4H-silicon carbide, Sc–H complex (Sc_Si–H_i), 4H polytype, charge state 0, point group Cs; r²SCAN; bond length H-C (at the defect): 1.081 Å; net spin moment: 0 μB
molybdenum in Im-3m, No. 229, substitutional W on the Mo site at the 1/2⟨111⟩ edge dislocation, 1/2⟨111⟩(110) slip system, dislocation line along ⟨112⟩, one defect every 7.7 Å along the dislocation; GGA-PBEsol; distance from W to its nearest atom (at the core): 2.64 Å; Löwdin charge of W (at the core): 0.14 e; distance of its best site from the core's centre: 5.8 Å; excess Voronoi volume of its best site in the clean core: 2.9 %